[PBEsol ΔSCF on r2SCAN+rVV10 geometries] pristine Cu2O (111) facet, S atom (in CH3O3S; bonded to 3 O and C; accepting an H bond from O) of reacted MeSO3H (split into CH3O3S (on Cu) and H (on O)), areal coverage of 0.81 per square nanometer (remark: not checked against measurements; another termination may be more stable; the surface is metastable, as it has a lower form; includes a rearrangement of the slab; other products may be lower; less sure, as electrons probably drifted into a level that the hole pulls down): E_B(S 2p3/2) − E_B(S 2p3/2, S bonded to 3 O and C in gas-phase MeSO3H) = -1.66 eV